Calculated properties

PET-OMat-S+D3(BJ) (machine-learned potential) gives ordered GaTe₀.₆₂₅Se₀.₃₇₅ (Pm, monoclinic) (ordered Pm structure with 47% unlike-atom pairs) a relative energy vs. the Pm ordering with 36% heteroatomic pairs of -6.849 meV/atom.